{"compound": "C11H16O2", "space_group": "No. 4", "method": "DFT-HSE06", "calculated band gap [eV]": 4.81}
{"compound": "Ca3Si2P4", "space_group": "No. 14", "method": "DFT-HSE06", "calculated band gap [eV]": 1.53}
{"compound": "PuNiAs", "space_group": "No. 194", "method": "DFT-HSE06", "calculated band gap [eV]": 0.00}
{"compound": "CuCrTiS4", "space_group": "No. 62", "method": "DFT-HSE06", "calculated band gap [eV]": 1.03}
{"compound": "TiRuOsSi", "space_group": "No. 216", "method": "DFT-HSE06", "calculated band gap [eV]": 0.73}
{"compound": "CuCoIrS4", "space_group": "No. 74", "method": "DFT-HSE06", "calculated band gap [eV]": 0.00}
{"compound": "V3SbO9", "space_group": "No. 9", "method": "DFT-HSE06", "calculated band gap [eV]": 3.00}
{"compound": "C20H8Cl2N4O4", "space_group": "No. 14", "method": "r2SCAN+rVV10", "calculated band gap [eV]": 2.42}
{"compound": "CaPr2B10O19", "space_group": "No. 5", "method": "DFT-HSE06", "remark": "4f levels left out", "calculated band gap [eV]": 7.53}
{"compound": "TaVWRu", "space_group": "No. 216", "method": "DFT-r2SCAN", "calculated band gap [eV]": 0.00}
{"compound": "Ca2Ni3O8", "space_group": "No. 12", "method": "DFT-HSE06", "calculated band gap [eV]": 2.47}
{"compound": "C16H20BrN", "space_group": "No. 4", "method": "r2SCAN+rVV10", "calculated band gap [eV]": 3.69}
{"compound": "Rb3PaPu2Se6", "space_group": "C2/m", "method": "DFT-HSE06", "calculated band gap [eV]": 0.41}
{"compound": "TlPt(PO4)2", "space_group": "R-3", "method": "DFT-HSE06", "calculated band gap [eV]": 0.00}
{"compound": "AgInS2", "space_group": "R-3m", "method": "DFT-HSE06", "calculated band gap [eV]": 0.91, "experiment": "AgInS2 (orthorhombic): band gap 1.98 eV (bulk value)"}
{"compound": "NbFeSi2", "space_group": "No. 55", "method": "DFT-r2SCAN", "calculated band gap [eV]": 0.00}
{"compound": "RbKAgSb", "space_group": "P21/m", "method": "DFT-HSE06", "calculated band gap [eV]": 1.69}
{"compound": "Na3Sc2InO6", "space_group": "No. 12", "method": "DFT-HSE06", "calculated band gap [eV]": 5.23}
{"compound": "Rb4As2S5", "space_group": "No. 8", "method": "DFT-HSE06", "calculated band gap [eV]": 3.01}
{"compound": "HfTe4", "space_group": "P4/mcc", "method": "DFT-HSE06", "calculated band gap [eV]": 0.00}
{"compound": "NiIrAu", "space_group": "P4/nmm", "method": "DFT-HSE06", "calculated band gap [eV]": 0.00}
{"compound": "K2LiHoCl6", "space_group": "No. 14", "method": "r2SCAN+rVV10", "remark": "4f levels left out", "calculated band gap [eV]": 5.96}
{"compound": "YbAgSb", "space_group": "Pnma", "method": "DFT-r2SCAN", "calculated band gap [eV]": 0.00}
{"compound": "AgB2S4O16", "space_group": "No. 2", "method": "DFT-HSE06", "calculated band gap [eV]": 2.41}